HSE06 + spin-orbit coupling gives electron carriers in half-Heusler RuTaSb a Seebeck coefficient at 600 K (doping 1e+18 per cm³) of -543 μV/K, a Seebeck coefficient at 600 K (doping 1e+19 per cm³) of -347 μV/K, a Seebeck coefficient at 600 K (doping 1e+20 per cm³) of -166 μV/K and a Seebeck coefficient at 600 K (doping 1e+21 per cm³) of -80 μV/K.
r²SCAN + spin-orbit coupling gives holes in Sr2Mg(BO3)2 [C2/m] a Seebeck coefficient at 600 K (doping 1e+18 per cm³) of 737 μV/K, a Seebeck coefficient at 600 K (doping 1e+19 per cm³) of 538 μV/K, a Seebeck coefficient at 600 K (doping 1e+20 per cm³) of 341 μV/K and a Seebeck coefficient at 600 K (doping 1e+21 per cm³) of 154 μV/K.
r²SCAN + spin-orbit coupling predicts that holes in Sr2Sb2O2Se3 [C2/m] (remark: The undoped crystal's own electrons and holes change the coefficient by 10 μV/K or more up to 10¹⁸ per cm³ at 900 K, and the second set's often at heavier doping and lower temperature too. Those values hang on the gap, and on giving electrons and holes the same relaxation time. r2SCAN usually makes a gap too narrow. HSE06 gives these bands a gap of 1.12 eV) has a Seebeck coefficient at 600 K (doping 1e+18 per cm³) of 517 μV/K, a Seebeck coefficient at 600 K (doping 1e+19 per cm³) of 322 μV/K, a Seebeck coefficient at 600 K (doping 1e+20 per cm³) of 160 μV/K and a Seebeck coefficient at 600 K (doping 1e+21 per cm³) of 61 μV/K.
HSE06 + spin-orbit coupling predicts that electrons in Li2GeF6 [P42/mnm] has a Seebeck coefficient at 600 K (doping 1e+18 per cm³) of -556 μV/K, a Seebeck coefficient at 600 K (doping 1e+19 per cm³) of -359 μV/K, a Seebeck coefficient at 600 K (doping 1e+20 per cm³) of -173 μV/K and a Seebeck coefficient at 600 K (doping 1e+21 per cm³) of -47 μV/K.
r²SCAN + spin-orbit coupling predicts that electron carriers in GaSc3C [Pm-3m] (remark: The undoped crystal's own electrons and holes change the coefficient by 10 μV/K or more up to 10²⁰ per cm³ at 300 K, up to 10²⁰ at 600 K and up to 10²¹ at 900 K, and the second set's often at heavier doping and lower temperature too. Those values hang on the overlap, and on giving electrons and holes the same relaxation time. r2SCAN can close a real gap. HSE06 gives these bands no gap) has a Seebeck coefficient at 600 K (doping 1e+18 per cm³) of -22 μV/K, a Seebeck coefficient at 600 K (doping 1e+19 per cm³) of -24 μV/K, a Seebeck coefficient at 600 K (doping 1e+20 per cm³) of -45 μV/K and a Seebeck coefficient at 600 K (doping 1e+21 per cm³) of -78 μV/K.
HSE06 + spin-orbit coupling gives electron carriers in AlInCu2Te4 [I-42m] a Seebeck coefficient at 600 K (doping 1e+18 per cm³) of -472 μV/K, a Seebeck coefficient at 600 K (doping 1e+19 per cm³) of -278 μV/K, a Seebeck coefficient at 600 K (doping 1e+20 per cm³) of -116 μV/K and a Seebeck coefficient at 600 K (doping 1e+21 per cm³) of -47 μV/K.
HSE06 + spin-orbit coupling gives electrons in SrLaAgTe2S [Cmcm] a Seebeck coefficient at 600 K (doping 1e+18 per cm³) of -517 μV/K, a Seebeck coefficient at 600 K (doping 1e+19 per cm³) of -321 μV/K, a Seebeck coefficient at 600 K (doping 1e+20 per cm³) of -145 μV/K and a Seebeck coefficient at 600 K (doping 1e+21 per cm³) of -48 μV/K.
HSE06 + spin-orbit coupling predicts that electron carriers in LuB2C2 [P4/mbm] has a Seebeck coefficient at 600 K (doping 1e+18 per cm³) of -8 μV/K, a Seebeck coefficient at 600 K (doping 1e+19 per cm³) of -8 μV/K, a Seebeck coefficient at 600 K (doping 1e+20 per cm³) of -8 μV/K and a Seebeck coefficient at 600 K (doping 1e+21 per cm³) of -7 μV/K.
r²SCAN + spin-orbit coupling gives electron carriers in In2AgSbTe2 [Cmc21] (remark: The undoped crystal's own electrons and holes change the coefficient by 10 μV/K or more up to 10¹⁸ per cm³ at 600 K and up to 10¹⁹ at 900 K, and the second set's often at heavier doping and lower temperature too. Those values hang on the gap, and on giving electrons and holes the same relaxation time. r2SCAN usually makes a gap too narrow. HSE06 gives these bands a gap of 0.35 eV) a Seebeck coefficient at 600 K (doping 1e+18 per cm³) of -137 μV/K, a Seebeck coefficient at 600 K (doping 1e+19 per cm³) of -124 μV/K and a Seebeck coefficient at 600 K (doping 1e+20 per cm³) of -128 μV/K.
HSE06 + spin-orbit coupling gives electron carriers in LiBF4 [P3121] a Seebeck coefficient at 600 K (doping 1e+18 per cm³) of -539 μV/K, a Seebeck coefficient at 600 K (doping 1e+19 per cm³) of -343 μV/K, a Seebeck coefficient at 600 K (doping 1e+20 per cm³) of -160 μV/K and a Seebeck coefficient at 600 K (doping 1e+21 per cm³) of -42 μV/K.
r²SCAN + spin-orbit coupling gives electron carriers in VBa2O2F5 [P-1] (remark: The electrons are so heavy that they may hop rather than move in bands, which the calculation assumes) a Seebeck coefficient at 600 K (doping 1e+18 per cm³) of -798 μV/K, a Seebeck coefficient at 600 K (doping 1e+19 per cm³) of -600 μV/K, a Seebeck coefficient at 600 K (doping 1e+20 per cm³) of -400 μV/K and a Seebeck coefficient at 600 K (doping 1e+21 per cm³) of -196 μV/K.
HSE06 hybrid DFT gives positive charge carriers (holes) in DySBr [Pmmn] a Seebeck coefficient at 600 K (doping 1e+18 per cm³) of 598 μV/K, a Seebeck coefficient at 600 K (doping 1e+19 per cm³) of 401 μV/K, a Seebeck coefficient at 600 K (doping 1e+20 per cm³) of 212 μV/K and a Seebeck coefficient at 600 K (doping 1e+21 per cm³) of 89 μV/K.
HSE06 + spin-orbit coupling predicts that positive charge carriers (holes) in Sn3O4 [Pbam] has a Seebeck coefficient at 600 K (doping 1e+18 per cm³) of 629 μV/K, a Seebeck coefficient at 600 K (doping 1e+19 per cm³) of 431 μV/K, a Seebeck coefficient at 600 K (doping 1e+20 per cm³) of 239 μV/K and a Seebeck coefficient at 600 K (doping 1e+21 per cm³) of 79 μV/K.
HSE06 + spin-orbit coupling gives electron carriers in SnY4Te4 [C2/m] a Seebeck coefficient at 600 K (doping 1e+18 per cm³) of -51 μV/K, a Seebeck coefficient at 600 K (doping 1e+19 per cm³) of -54 μV/K, a Seebeck coefficient at 600 K (doping 1e+20 per cm³) of -69 μV/K and a Seebeck coefficient at 600 K (doping 1e+21 per cm³) of -43 μV/K.
r²SCAN + spin-orbit coupling gives electron carriers in Mg3LaAs3 [P63/mmc] (remark: The undoped crystal's own electrons and holes change the coefficient by 10 μV/K or more up to 10¹⁸ per cm³ at 900 K, and the second set's often at heavier doping and lower temperature too. Those values hang on the gap, and on giving electrons and holes the same relaxation time. r2SCAN usually makes a gap too narrow. HSE06 gives these bands a gap of 1.20 eV) a Seebeck coefficient at 600 K (doping 1e+18 per cm³) of -633 μV/K, a Seebeck coefficient at 600 K (doping 1e+19 per cm³) of -435 μV/K, a Seebeck coefficient at 600 K (doping 1e+20 per cm³) of -243 μV/K and a Seebeck coefficient at 600 K (doping 1e+21 per cm³) of -81 μV/K.
HSE06 + spin-orbit coupling predicts that positive charge carriers (holes) in MoO3 [Pc] has a Seebeck coefficient at 600 K (doping 1e+18 per cm³) of 824 μV/K, a Seebeck coefficient at 600 K (doping 1e+19 per cm³) of 626 μV/K, a Seebeck coefficient at 600 K (doping 1e+20 per cm³) of 429 μV/K and a Seebeck coefficient at 600 K (doping 1e+21 per cm³) of 245 μV/K.